| formula | space group | case | method | remark | result |
|---|---|---|---|---|---|
| N-doped Σ3(110) twist grain boundary in bcc tungsten | - | area per solute atom of 0.85 nm² | RPBE | the same calculation in r2SCAN missed its lab check | minimum segregation energy over all sites, relative to an interstitial site in bulk W (negative if bound) -1.56 eV |
| transfer of one hydrogen atom from AlH(CH3)2* to the surface, leaving Al(CH3)2*, on Cl-modified Al3Sc(111) (Al/Sc-terminated, 8.6 preadsorbed Cl/nm²) | - | surface cell area 1.16 nm² | optB88-vdW//rev-vdW-DF2 | the same calculation in rev-vdW-DF2 missed its lab check on clean surfaces' barriers; the saddle has no imaginary mode on a rigid slab; the layer rearranges into a higher form than its reference, and a lower one may exist; any barrier to entering the layer is left out | transition-state energy referenced to the vapor-phase reactant -1.31 eV |
| the reaction TiF4(g) + 11/4 Si3H8(g) → TiSi2(s) + 1/2 SiF2(g) + 3 SiH3F(g) + H2(g) + 11/4 SiH4(g) | - | - | optB88-vdW//rev-vdW-DF2 | this method missed its lab check, putting depositions too far uphill | ΔE_el for the reaction -0.33 eV; reaction free energy at 200 °C with each gas at 1 bar -2.03 eV; reaction free energy at 300 °C with each gas at 1 bar -2.35 eV; reaction free energy at 400 °C with each gas at 1 bar -2.66 eV |
| amorphous In-Ga-Zn-O (In:Ga:Zn = 5:1:6) | - | O atom (bonded to 3 In; 3.99 Å from the defect) at interstitial H (charge -1; as a hydroxyl; nearest metals Zn at 2.2 Å, Zn at 2.4 Å, In at 2.5 Å, Zn at 2.7 Å and In at 2.7 Å) | HSE06 on r2SCAN geometries | such values missed their lab check; a learned potential made the glass; it may ionize in a larger cell; metals trap two of the electrons, and in HSE06 such forms are almost never as stable as charge +1 | nuclear quadrupole coupling constant C_Q of ¹⁷O 5.72 MHz |
| As vacancy in the interface region of Al2O3 on As-terminated In0.5Ga0.5As(001) | - | 1.1 Å into the In0.5Ga0.5As from interface 1, the upper As-terminated (001) face of In0.5Ga0.5As against Al2O3, at a site bonded to 1 Al + 1 Ga + 1 In | HSE06 hybrid DFT | one site in one model; one charge is only metastable; not converged with the cell's size; this method missed its lab check | (+3/+2) charge transition level above the VBM of In0.5Ga0.5As 0.54 eV; E_c − E(+3/+2), In0.5Ga0.5As -0.02 eV; +3/+2 CTL referenced to the VBM of amorphous Al2O3 4.61 eV; E_C − E_t (+3/+2, a-Al2O3) 0.82 eV; (+2/+1) charge transition level above the VBM of In0.5Ga0.5As -0.21 eV; E_c − E(+2/+1), In0.5Ga0.5As 0.73 eV |
| MgO | - | complex of substitutional N on the O site and substitutional Na on the Mg site, charge +3, spin 1/2, about C1 symmetry, nucleus: O with 6 Mg at 1.88 to 2.21 Å, 3.13 Å from the atom with the most spin | HSE06 hybrid DFT | - | smallest-magnitude principal value of the ¹⁷O hyperfine tensor 0.05 MHz; ¹⁷O principal hyperfine coupling constant (middle by magnitude) -0.18 MHz; oxygen-17 hyperfine interaction tensor eigenvalue farthest from zero -3.17 MHz; core contribution to the ¹⁷O Fermi contact term 0.59 MHz |
| rearranged form of bare β-Si3N4(0001) | - | one impact of a neutral 25 eV O atom, incident along the normal, on a line that passes 1.78 Å from N 0.8 Å below the top and 0.46 Å from Si 1.9 Å below the top, slab at 0 K | r2SCAN molecular dynamics | not checked against measurements; one trajectory, not a mean | relaxed oxygen depth below the host's highest atom, negative above it, for the atom that stays -0.4 Å; number of the slab's bonds left broken between the atoms that remain, after relaxing 1; N_new, new bonds in the slab between remaining atoms after relaxing 0.00 |
| Ge_i in amorphous Si4O5N2 | - | q = 0 e, averaged over the simulation cells | r2SCAN meta-GGA | a learned potential made the glass | Bader charge of Ge at the start of migration 0.74 e; total spin moment at the initial state (IS) of the hop 0.0 μB; minimum Ge–neighbour separation at the beginning of the migration path 1.88 Å; host strain energy at the start of the migration path 3.16 eV |
| amorphous In-Ga-Zn-O (In:Ga:Zn = 2:1:1) | - | In atom (neighbours O at 2.11, 2.18, 2.22, 2.32 and 2.50 Å; H at 1.75 Å; nearest metal In at 3.17 Å; 1.75 Å from the defect) at interstitial H (charge -1; as H on metal; nearest metals In at 1.8 Å, In at 2.1 Å, In at 2.8 Å, Ga at 3.1 Å and In at 3.2 Å) | HSE06 ΔSCF on r2SCAN geometries | not checked against measurements; a learned potential made the glass; usually not the lowest form at this charge; without the cell's charged background, about 0.2 eV higher per unit of positive charge | indium 3d core-level binding energy minus its mean value in the film without defects -0.15 eV |
| Y3Al5O12 garnet | - | substitutional Gd on the Al site, substitutional 16a site bonded to 6 O, mean bond length at the site 1.92 Å, chemical-potential limit that minimises the formation energy, μ_Gd − μ_Gd(elemental) = -7.87 eV, μ_Al − μ_Al(elemental) = -6.85 eV | r2SCAN with HSE06 band edges | the guest's 4f shell is frozen; not checked against measurements | formation energy E_f of the defect with charge 0 for a Fermi level at the top of the valence band 1.63 eV; midgap formation energy 1.63 eV |
| In on Hf's site near the interface of amorphous HfO2 on amorphous InGa3Zn2O8 | - | 0.6 Å into the amorphous HfO2 from interface 2, at a site bonded to 6 O | r2SCAN meta-GGA | one site in one model; a metastable level in HSE06; the same calculation in HSE06 missed its lab check | 0/-1 CTL referenced to the VBM of amorphous InGa3Zn2O8 0.27 eV |
| Ta2N | P-31m | Y on Ta's site, rich limits set by the pure elements or spontaneous vacancies, ignoring other compounds | RPBE on r2SCAN geometries | not checked against measurements | solution energy of Y under Ta-rich conditions, relative to bulk Y 0.50 eV; solution energy of Y under N-rich conditions, relative to bulk Y -0.67 eV |